Computed values

Formula, Symmetry, Case, expt., Theory, Remark, Result
NiPSe3, C2/m, -, optical gap = 1.2 eV, HSE12s, not the ground state, theoretical band-gap energy 2.03 eV
PtAgCuAl, P42/mmc, -, -, PBEsol, -, K_0 171 GPa
ZnCdP4, Pc, -, -, PBEsol, -, isotropic shear modulus μ (Hill approximation) 35.92 GPa; Young's modulus (Voigt–Reuss–Hill average) 91.87 GPa; maximum zone-centre phonon frequency ω_max of the modelled cell 463.5 cm^-1; formation energy referenced to the Pna21 phases of CdP2 and ZnP2 13.97 meV/atom; Voigt-Reuss-Hill Poisson ratio ν_VRH 0.279; longitudinal wave velocity of the polycrystalline aggregate 5.426 km/s
Ti2GaGe3, Amm2, +1.6% equibiaxial strain in (001), -, HSEsol, -, E_strained − E_unstrained 7.694 meV/atom; mean in-plane normal stress in the tension-positive convention 4.875 GPa
Y2BiO2, I4/mmm, +4.5% uniaxial deformation along [100], -, r²SCAN, -, lowest zone-center optical phonon frequency (negative if imaginary) 54.63 cm^-1
NiNbTe, P3m1, -, -, HSE06, -, theoretical band-gap energy 0.00 eV
RbTaOI2Br2, C2, -, -, rVV10, -, atomic volume 31.0 Å³/atom
Zr4CB3, P2/m, -, -, r2SCAN+SOC, -, density of states within about 0.2 eV of the Fermi energy 0.396 states/eV per atom
CsLiNiF6, P312, on the lattice of CsLiPdF6, -, SCAN, -, theoretical band-gap energy 2.92 eV
KClF2, R-3m, -, -, PBEsol, -, elastic tensor component C11 24.01 GPa; elastic tensor component C12 12.53 GPa; elastic tensor component C13 14.73 GPa; elastic tensor component C33 29.07 GPa; elastic tensor component C44 -1.00 GPa
H2AlI5, P1, -, -, r2SCAN+D3(BJ), doubtful, m_h* (harmonic average over directions) 1.147 m_0
CsKNa2Se2, P4mm, -, -, PBEsol, doubtful, lowest zone-center optical phonon frequency (negative if imaginary) 61.16 cm^-1